DFT results

Within r2SCAN+rVV10, Pm-3m TmTl(110)/P4mm PbTiO3(100) (remark: this method failed a lab check: work of separation) is found to have a work of separation W_sep of 2.75 J m-2.
a film of I4/m Ga2Te5(100) on I-42d CuInSe2(101) was studied in r2SCAN+rVV10 with HSE06 band edges, where its hole barrier from Ga2Te5 into CuInSe2 equals -0.812 eV and its electron barrier from CuInSe2 into Ga2Te5 equals -0.0581 eV.